Simulation summary

According to DLPNO-CCSD(T)/CBS//B3LYP-D4 plus ωB97M-V/SMD solvation, the aqueous cleavage of the Si-Si bond of SiH2-SiH2 in the ring SiH2(SiH2)4 (a cluster model of amorphous silicon) by water (in neat water with 3 additional explicit waters, direct route without adduct formation) (remark: this method missed its lab check; the change with temperature is unreliable) has a log10 of the per-bond transition state theory rate in s⁻¹ at 80 °C in pure H2O of -8.6 and a log10 of the per-bond transition state theory rate in s⁻¹ at 160 °C in pure H2O of -6.3.
According to ωB97M-V/C-PCM//B3LYP-D4, Ga–As oxidation by Br$_2$(aq) in GaAs modeled as the GaCl$_2$(H$_2$O)-AsH$_2$ cluster (explicit solvation by 3 extra waters, 1 molar etchant, oxidation in more than one elementary step) (remark: this method missed its lab check; the change with temperature is unreliable; the metal has fewer neighbors than in many solids, so may react far more easily than its film; the metal may hold too few waters; ωB97M-V's barriers on metals are below measured ones) has a log10 of the reaction rate per bond in 1/s from the Eyring equation at 80 °C with 1 M etchant of 10.9.
According to LC-ωPBE-D3(BJ)/SMD//B3LYP-D4, the Zr–O scission reaction between HCl and a water-solvated zirconium silicate cluster (Zr(OSiH$_3$)$_2$(OH)-OSiH$_3$) (1 M pre-complexed etchant, +3 explicit H2O, new metal-ligand bond forms first) (remark: this method missed its lab check; the change with temperature is unreliable; B3LYP-D4 and ωB97M-V disagree, so the saddle may be misplaced; the metal has fewer neighbors than in many solids, so may react far more easily than its film; the metal may hold too few waters; ωB97M-V's barriers on metals are below measured ones; forms with a further bridge, which can be much lower, were left out) has a log10 of the per-bond transition state theory rate in s⁻¹ at 80 °C with 1 M preformed etchant complex of 4.3.
According to DLPNO-CCSD(T)/CBS//B3LYP-D4 plus ωB97M-V/SMD solvation, the aqueous oxidation of the Si-B bond of SiH2(OH)-BH3⁻ (a cluster model of boron-doped silicon) by H2O2 with HCl (one-step oxidation mechanism, with 3 additional explicit waters, etchant as a preformed complex at 1 M) (remark: this method missed its lab check; the change with temperature is unreliable; another of the molecules may react from a side branch more easily; a lower path may exist) has a log10 of the per-bond transition state theory rate in s⁻¹ at 80 °C with 1 M preformed etchant complex of -4.2.
At the r²SCAN-D4/SMD//B3LYP-D4 level, the reaction in which OH⁻, accompanied by N(CH$_3$)$_4$⁺, splits the Si–N bond of the silicon nitride model fragment Si(NHSiH$_3$)$_2$(NH$_2$)-NHSiH$_3$ in an aqueous medium (1 M pre-complexed etchant, +3 explicit H2O, associative route) (remark: this method missed its lab check; the change with temperature is unreliable; ωB97M-V's Si-N barriers are far below those from measured etch rates) shows a log10 of the per-bond transition state theory rate in s⁻¹ at 80 °C with 1 M preformed etchant complex of 4.4.
According to r²SCAN-D4/SMD//B3LYP-D4, the aqueous cleavage of the Zr-O bond of Zr(OH)3-OZr(OH)3 (a cluster model of ZrO2) by HF (1 further explicit water, etchant at 1 mol/L, a path on which the metal first binds the new group) (remark: this method missed its lab check; the change with temperature is unreliable; rough, as its top isn't a saddle; the metal has fewer neighbors than in many solids, so may react far more easily than its film; the metal may hold too few waters; ωB97M-V's barriers on metals are below measured ones; forms with a further bridge, which can be much lower, were left out) has a log10 of the reaction rate per bond in 1/s from the Eyring equation at 80 °C with 1 M etchant of 4.7.
According to r²SCAN-D4/SMD//B3LYP-D4, the aqueous cleavage of the Si-O bond of Si(OH)-O at a corner of the cube Si8O12, whose other corners bear H (a cluster model of SiO2) by acid hydrolysis with H3O⁺ (3 additional explicit water molecules, 1 M etchant, associative mechanism) (remark: this method missed its lab check; the change with temperature is unreliable; probably too high, as the hydronium must stay beside the bond) has a log10 of the reaction rate per bond in 1/s from the Eyring equation at 80 °C with 1 M etchant of -3.3 and a log10 of the reaction rate per bond in 1/s from the Eyring equation at 160 °C with 1 M etchant of -2.0.
At the LC-ωPBE-D3(BJ)/SMD//B3LYP-D4 level, Si–N bond cleavage by H$_3$PO$_4$ together with H$_3$O⁺ in the silicon nitride cluster model SiF$_3$-N(SiH$_3$)$_2$ in aqueous solution (1 M pre-complexed etchant, +3 explicit H2O, associative route) (remark: this method missed its lab check; the change with temperature is unreliable; ωB97M-V's Si-N barriers are far below those from measured etch rates) shows a log10 of the per-bond transition state theory rate in s⁻¹ at 80 °C with 1 M preformed etchant complex of 5.1 and a log10 of the per-bond transition state theory rate in s⁻¹ at 160 °C with 1 M preformed etchant complex of 4.5.
According to ωB97M-V/C-PCM//B3LYP-D4, the aqueous cleavage of the Si-Si bond of Si(OH)3-SiH2CH3 (a cluster model of carbon-doped silicon) by F⁻ (3 additional explicit water molecules, 1 M etchant, associative mechanism) (remark: this method missed its lab check; the change with temperature is unreliable) has a log10 of the reaction rate per bond in 1/s from the Eyring equation at 80 °C with 1 M etchant of 1.6.
According to PBE0-D3(BJ)/SMD//B3LYP-D4, the aqueous cleavage of the Si-N bond of Si(OSi(OH)3)(OH)2-NHSiH3 (a cluster model of nitride with silica on it) by H3PO4 with H3O⁺ (1 M pre-complexed etchant, +3 explicit H2O, associative route) (remark: this method missed its lab check; the change with temperature is unreliable; ωB97M-V's Si-N barriers are far below those from measured etch rates) has a log10 of the per-bond transition state theory rate in s⁻¹ at 80 °C with 1 M preformed etchant complex of 7.6 and a log10 of the per-bond transition state theory rate in s⁻¹ at 160 °C with 1 M preformed etchant complex of 6.1.
According to PBE0-D3(BJ)/SMD//B3LYP-D4, the aqueous cleavage of the Ge-Sn bond of GeH2(OH)-SnH3 (a cluster model of GeSn) by F⁻ (3 further explicit waters, etchant at 1 mol/L, direct path with no adduct) (remark: this method missed its lab check) has a log10 of the reaction rate per bond in 1/s from the Eyring equation at 25 °C with 1 M etchant of -8.8.
According to LC-ωPBE-D3(BJ)/SMD//B3LYP-D4, the Al–O scission reaction between H$_3$PO$_4$ and a water-solvated aluminum silicate cluster (Al(OH)$_2$(H$_2$O)-OSi(OH)$_3$) (3 additional explicit waters, etchant concentration 1 mol/L, via initial coordination of the entering group to the metal) (remark: this method missed its lab check; the change with temperature is unreliable; the metal has fewer neighbors than in many solids, so may react far more easily than its film; the metal may hold too few waters; ωB97M-V's barriers on metals are below measured ones; forms with a further bridge, which can be much lower, were left out) has a log10 of the reaction rate per bond in 1/s from the Eyring equation at 80 °C with 1 M etchant of 5.9 and a log10 of the reaction rate per bond in 1/s from the Eyring equation at 160 °C with 1 M etchant of 7.2.
At the ωB97M-V/C-PCM//B3LYP-D4 level, the aqueous cleavage of the Si-H bond of SiH2(NH2)-H (a cluster model of hydrogen-rich nitride or polysilazane) by water (3 additional explicit water molecules, pure water, associative mechanism) (remark: this method missed its lab check; the change with temperature is unreliable; probably overstates the barrier, as another protonated group would leave first) shows a log10 of the per-bond transition state theory rate in s⁻¹ at 80 °C in pure H2O of -2.8 and a log10 of the per-bond transition state theory rate in s⁻¹ at 160 °C in pure H2O of -0.8.
According to LC-ωPBE-D3(BJ)/SMD//B3LYP-D4, the wet-etch step in which aqueous F⁻ breaks the Ga-N bond of the GaN cluster model GaF$_2$(H$_2$O)-NHGa(OH)$_2$(H$_2$O) (3 additional explicit waters, etchant concentration 1 mol/L, via initial coordination of the entering group to the metal) (remark: this method missed its lab check; the change with temperature is unreliable; the metal has fewer neighbors than in many solids, so may react far more easily than its film; the metal may hold too few waters; ωB97M-V's barriers on metals are below measured ones; forms with a further bridge, which can be much lower, were left out) has a log10 of the reaction rate per bond in 1/s from the Eyring equation at 80 °C with 1 M etchant of 2.7.
According to PBE0-D3(BJ)/SMD//B3LYP-D4, the aqueous cleavage of the Ga-O bond of Ga(OH)2(H2O)-OZn(OH)(H2O)2 (a cluster model of an oxide of In, Ga, Zn or Sn, such as IGZO or ITO) by oxalic acid (3 further explicit waters, etchant at 1 mol/L, a path on which the metal first binds the new group) (remark: this method missed its lab check; the change with temperature is unreliable; the metal has fewer neighbors than in many solids, so may react far more easily than its film; the metal may hold too few waters; ωB97M-V's barriers on metals are below measured ones; forms with a further bridge, which can be much lower, were left out) has a log10 of the reaction rate per bond in 1/s from the Eyring equation at 80 °C with 1 M etchant of 4.4.
At the LC-ωPBE-D3(BJ)/SMD//B3LYP-D4 level, the aqueous cleavage of the Si-N bond of Si(CH2SiH3)(OH)2-NHSiH3 (a cluster model of SiCN) by HF2⁻ with NH4⁺ (3 further explicit waters, etchant at 1 mol/L, its parts already together, associative path) (remark: this method missed its lab check; the change with temperature is unreliable; ωB97M-V's Si-N barriers are far below those from measured etch rates) shows a log10 of the per-bond transition state theory rate in s⁻¹ at 80 °C with 1 M preformed etchant complex of 2.2.
According to r²SCAN-D4/SMD//B3LYP-D4, the aqueous oxidation of the Si-H bond of Si(SiH3)3-H (a cluster model of silicon) by H2O2 (4 further explicit waters, etchant at 1 mol/L, multistep oxidation) (remark: this method missed its lab check; the change with temperature is unreliable) has a log10 of the reaction rate per bond in 1/s from the Eyring equation at 80 °C with 1 M etchant of -3.8.
At the PBE0-D3(BJ)/SMD//B3LYP-D4 level, the aqueous cleavage of the Ge-Si bond of GeH2-Si on an edge of a ten-atom cage cut from silicon and capped with H, as on a (100) face, with Si elsewhere (a cluster model of SiGe) by HF2⁻ (extra explicit H2O: 3, etchant: 1 mol/L, pathway: direct, no adduct) (remark: this method missed its lab check; the change with temperature is unreliable; ωB97M-V's barriers for Ge and SiGe are far above those from measured etch rates) shows a log10 of the reaction rate per bond in 1/s from the Eyring equation at 80 °C with 1 M etchant of -13.0.
According to ωB97M-V/C-PCM//B3LYP-D4, the reaction Si(CH$_2$SiH$_3$)(OH)$_2$-NHSiH$_3$ + HF + H$_3$PO$_4$ (aq, Si-N cleavage, SiCN cluster model) (1 M pre-complexed etchant, +3 explicit H2O, associative route) (remark: this method missed its lab check; the change with temperature is unreliable; ωB97M-V's Si-N barriers are far below those from measured etch rates) has a log10 of the per-bond transition state theory rate in s⁻¹ at 80 °C with 1 M preformed etchant complex of 3.2 and a log10 of the per-bond transition state theory rate in s⁻¹ at 160 °C with 1 M preformed etchant complex of 2.9.
According to LC-ωPBE-D3(BJ)/SMD//B3LYP-D4, the aqueous cleavage of the Si-N bond of Si(CH2SiH3)(OH)2-NHSiH3 (a cluster model of SiCN) by H3PO4 with H3O⁺ (3 further explicit waters, etchant at 1 mol/L, its parts already together, associative path) (remark: this method missed its lab check; the change with temperature is unreliable; ωB97M-V's Si-N barriers are far below those from measured etch rates) has a log10 of the per-bond transition state theory rate in s⁻¹ at 80 °C with 1 M preformed etchant complex of 4.5 and a log10 of the per-bond transition state theory rate in s⁻¹ at 160 °C with 1 M preformed etchant complex of 3.8.
According to r²SCAN-D4/SMD//B3LYP-D4, the attack of water that breaks the Si–Si bond of the SiGe cluster model SiF$_3$-Si(SiH$_3$)$_2$GeH$_3$ in the aqueous phase (3 additional explicit water molecules, pure water, associative mechanism) (remark: this method missed its lab check; the change with temperature is unreliable) has a log10 of the per-bond transition state theory rate in s⁻¹ at 80 °C in pure H2O of 1.7 and a log10 of the per-bond transition state theory rate in s⁻¹ at 160 °C in pure H2O of 2.3.
According to PBE0-D3(BJ)/SMD//B3LYP-D4, the aqueous cleavage of the Ga-O bond of GaCl2(H2O)-OGa(OH)2(H2O) (a cluster model of Ga2O3) by H2O2 (keeping its O-O bond) (3 further explicit waters, etchant at 1 mol/L, a path on which the metal first binds the new group) (remark: this method missed its lab check; the change with temperature is unreliable; the metal has fewer neighbors than in many solids, so may react far more easily than its film; the metal may hold too few waters; ωB97M-V's barriers on metals are below measured ones; forms with a further bridge, which can be much lower, were left out) has a log10 of the reaction rate per bond in 1/s from the Eyring equation at 80 °C with 1 M etchant of 5.5.
According to ωB97M-V/C-PCM//B3LYP-D4, HF$_2$⁻-mediated Si–O bond scission in aqueous Si(CH$_2$Cl)(CH$_3$)$_2$-OSiH$_3$ (a molecular model of a silylated oxide or low-dielectric-constant film) (3 additional explicit water molecules, 1 M etchant, associative mechanism) (remark: this method missed its lab check; the change with temperature is unreliable) has a log10 of the reaction rate per bond in 1/s from the Eyring equation at 80 °C with 1 M etchant of -0.6.
According to LC-ωPBE-D3(BJ)/SMD//B3LYP-D4, Al–N bond cleavage in Al(OH)$_2$(H$_2$O)-NH$_2$ (a cluster model of AlN) by H$_3$PO$_4$ in aqueous solution (3 additional explicit waters, etchant concentration 1 mol/L, via initial coordination of the entering group to the metal) (remark: this method missed its lab check; the change with temperature is unreliable; the metal has fewer neighbors than in many solids, so may react far more easily than its film; the metal may hold too few waters; ωB97M-V's barriers on metals are below measured ones) has a log10 of the reaction rate per bond in 1/s from the Eyring equation at 80 °C with 1 M etchant of 6.4 and a log10 of the reaction rate per bond in 1/s from the Eyring equation at 160 °C with 1 M etchant of 7.5.
At the LC-ωPBE-D3(BJ)/SMD//B3LYP-D4 level, the oxidation of the Si–Ge bond in SiH$_2$(OH)-GeH$_3$ (a cluster model of SiGe) by aqueous H$_2$O$_2$ in the presence of HCl (stepwise oxidation by 1 molar preassociated etchant with 3 added explicit waters) (remark: this method missed its lab check; the change with temperature is unreliable; ωB97M-V's barriers for Ge and SiGe are far above those from measured etch rates) shows a log10 of the per-bond transition state theory rate in s⁻¹ at 80 °C with 1 M preformed etchant complex of -4.0.
At the ωB97M-V/SMD//B3LYP-D4 level, the aqueous oxidation of the Si-H bond of SiH(SiH3)2-H (a cluster model of silicon) by HOCl (3 further explicit waters, etchant at 1 mol/L, one-step oxidation) (remark: this method missed its lab check; the change with temperature is unreliable; only the oxidant's O transfer was searched, and its Cl transfer may be much faster) shows a log10 of the reaction rate per bond in 1/s from the Eyring equation at 80 °C with 1 M etchant of -9.3.
At the LC-ωPBE-D3(BJ)/SMD//B3LYP-D4 level, Ti–O bond cleavage in Ti(OH)$_3$-OTi(OH)$_3$ (a cluster model of TiO$_2$) by HF in aqueous solution (2 additional explicit waters, etchant concentration 1 mol/L, via initial coordination of the entering group to the metal) (remark: this method missed its lab check; the change with temperature is unreliable; the metal has fewer neighbors than in many solids, so may react far more easily than its film; the metal may hold too few waters; ωB97M-V's barriers on metals are below measured ones; forms with a further bridge, which can be much lower, were left out) shows a log10 of the reaction rate per bond in 1/s from the Eyring equation at 80 °C with 1 M etchant of 5.7.
According to r²SCAN-D4/SMD//B3LYP-D4, the aqueous cleavage of the Ge-O bond of GeH(SiH3)2-OH (a cluster model of SiGe) by H2O2 (keeping its O-O bond) (3 further explicit waters, etchant at 1 mol/L, direct path with no adduct) (remark: this method missed its lab check; the change with temperature is unreliable) has a log10 of the reaction rate per bond in 1/s from the Eyring equation at 80 °C with 1 M etchant of 1.3.
At the LC-ωPBE-D3(BJ)/SMD//B3LYP-D4 level, the SiF$_3$-OSi(CH$_3$)$_3$ cluster (model of a silylated oxide or low-k film) undergoing Si-O bond scission by water in aqueous solution (3 additional explicit water molecules, pure water, associative mechanism) (remark: this method missed its lab check; the change with temperature is unreliable) shows a log10 of the per-bond transition state theory rate in s⁻¹ at 80 °C in pure H2O of 4.9 and a log10 of the per-bond transition state theory rate in s⁻¹ at 160 °C in pure H2O of 4.8.
At the ωB97M-V/C-PCM//B3LYP-D4 level, the wet-etch step in which liquid water breaks the Si-C bond of SiF$_3$-CH$_2$Si(OH)$_3$ (cluster model for SiC or SiCO) (3 additional explicit water molecules, pure water, associative mechanism) (remark: this method missed its lab check; the change with temperature is unreliable) shows a log10 of the per-bond transition state theory rate in s⁻¹ at 80 °C in pure H2O of -12.9 and a log10 of the per-bond transition state theory rate in s⁻¹ at 160 °C in pure H2O of -9.7.
According to PBE0-D3(BJ)/SMD//B3LYP-D4, Si-Si bond scission of SiH$_3$-SiH$_3$ by water in aqueous solution (silicon cluster model) (no further explicit waters, etchant at 1 mol/L, direct path with no adduct) (remark: this method missed its lab check; the change with temperature is unreliable) has a log10 of the per-bond transition state theory rate in s⁻¹ at 80 °C in pure H2O of -13.6 and a log10 of the per-bond transition state theory rate in s⁻¹ at 160 °C in pure H2O of -9.5.
At the r²SCAN-D4/SMD//B3LYP-D4 level, cleavage of the SiF$_2$-Si back bond (the Si-Si bond) by aqueous HF$_2$⁻ and NH$_4$⁺ on an edge of a ten-atom Si cluster capped with H, representing a Si(100) face (1 M pre-complexed etchant, +3 explicit H2O, associative route) (remark: this method missed its lab check; the change with temperature is unreliable) shows a log10 of the per-bond transition state theory rate in s⁻¹ at 80 °C with 1 M preformed etchant complex of 3.8.